First-principles data

Formula	Case	Method	Remark	E_f per adsorbate at 5.2 nm⁻² (average, referenced to N₂(g)) [eV]	E_f per adsorbate at 10.4 nm⁻² (average, referenced to N₂(g)) [eV]	E_f per adsorbate at 15.5 nm⁻² (average, referenced to N₂(g)) [eV]
atomic N adlayer on Ni/Si-terminated NiSi(111)	1.16 nm² cell	optB88-vdW//rev-vdW-DF2	not checked against measurements; the surface itself rearranges	-0.71	-0.72	-0.50